Calculated properties

When Mg on Ga's site next to interstitial H in zinc-blende GaAs [F-43m] (charge -1, spin 1/2, about Cs symmetry, nucleus: As with 4 Ga at 2.44 to 2.46 Å, 5.73 Å from the atom with the most spin) is calculated with r2SCAN on HSE06 geometries (remark: this charge is never the stable one; not fully relaxed), the ⁷⁵As nuclear quadrupole coupling constant is -7.27 MHz and the Voronoi spin population of the atom is 0.062 electrons.